rev-vdW-DF2 gives Ru(CH3C(O)CHC(CH2)O) on the Ru(10-11) surface a sum of net atomic Bader charges over the adsorbate of -0.75 e, a work function shift on adsorption at 1 adsorbate per 0.93 nm² of -0.44 eV and an ω_max of the adsorbate (harmonic) of 3050 cm-1.

rev-vdW-DF2 predicts that the OH adsorbate on Ir(211) has a sum of net atomic Bader charges over the adsorbate of -0.41 e, a work function shift on adsorption at 1 adsorbate per 1.09 nm² of -0.12 eV and an ω_max of the adsorbate (harmonic) of 3590 cm-1.

rev-vdW-DF2 predicts that the SiH2 adsorbate on Rh(111) (remark: a bond is so stretched that an adsorbate may be little more than its pieces; some starts fell apart, so it may be short-lived) has a sum of net atomic Bader charges over the adsorbate of 0.58 e, a work function shift on adsorption at 1 adsorbate per 1.01 nm² of -0.17 eV and an ω_max of the adsorbate (harmonic) of 1722 cm-1.

rev-vdW-DF2 gives SiF4 adsorbed on Mo(321) precovered with 16.2 Si per nm² (1.11 nm² cell) a sum of net atomic Bader charges over the adsorbate of -0.06 e, a work function shift upon adsorption of 0.00 eV and an ω_max of the adsorbate (harmonic) of 983 cm-1.

r²SCAN+rVV10 predicts that Mo(CO)6 adsorbed on TiN(111), with a full layer of O in the places of the next N (coverage 1.08 per nm², intact) (remark: an idealized termination) has an adsorbate charge state from Bader charge analysis (net charge, electron gain negative) of -0.01 e and a Δφ upon adsorption of -0.04 eV.

r²SCAN+rVV10 predicts that octafluorocyclobutane adsorbed on bare monoclinic HfO2(-111) (undissociated, 0.76 molecules/nm²) has an adsorbate charge state from Bader charge analysis (net charge, electron gain negative) of -0.04 e and an adsorbate-induced shift of the vacuum level of -0.36 eV.

r²SCAN+rVV10 predicts that Mo(NtBu)2(NMe2)2 adsorbed on α-cristobalite SiO2(101) with 4.9 single silanols per nm² (coverage 0.61 per nm², intact) has an adsorbate charge state from Bader charge analysis (net charge, electron gain negative) of 0.13 e and an adsorbate-induced shift of the vacuum level of -1.09 eV.

r²SCAN+rVV10 gives HBr/diamond(100)-(2×1) with one H on every dimer atom (undissociated, 0.99 molecules/nm²) an adsorbate charge state from Bader charge analysis (net charge, electron gain negative) of -0.01 e and an adsorbate-induced shift of the vacuum level of 0.35 eV.

r²SCAN+rVV10 predicts that hexafluorobutadiene adsorbed on Si(100)-(2×1), with one NH2 and one H on each dimer, and every NH2 on the same side of the row (undissociated, 0.85 molecules/nm²) (remark: at best metastable, as a reacted form is lower in r2SCAN+rVV10) has an adsorbate charge state from Bader charge analysis (net charge, electron gain negative) of -0.04 e and an adsorbate-induced shift of the vacuum level of -0.11 eV.

rev-vdW-DF2 gives Pt(CH3C(O)CHC(CH2)O)(acac) adsorbed on Si-terminated PtSi(011) (axes b < a < c) (acac: acetylacetonate) a sum of net atomic Bader charges over the adsorbate of -2.47 e, a work function shift on adsorption at 1 adsorbate per 1.58 nm² of -1.04 eV and an ω_max of the adsorbate (harmonic) of 3091 cm-1.

r²SCAN+rVV10 gives InMe3 adsorbed on hydroxylated α-Al2O3(0001), with 15.3 bridging OH per nm² (undissociated, 0.73 molecules/nm²) an adsorbate charge state from Bader charge analysis (net charge, electron gain negative) of -0.03 e and an adsorbate-induced shift of the vacuum level of 0.48 eV.

r²SCAN+rVV10 gives Si(OEt)4 adsorbed on bare cubic TaN(100), distorted (coverage 0.65 per nm², intact) (remark: the thin slab distorts; the surface is metastable, as it has a lower form) an adsorbate charge state from Bader charge analysis (net charge, electron gain negative) of -0.04 e and a Δφ upon adsorption of -0.87 eV.